Computed values

formula & system & functional & mean distance from O to 3 In neighbours (for the defect's O, 64-site cell, one k-point) [Å] & net spin moment [μB] \\
\hline
ZB indium(III) phosphide & O(P)-Sn(In) complex, q = 0, C3v & DFT (r2SCAN) & 2.177 & 0 \\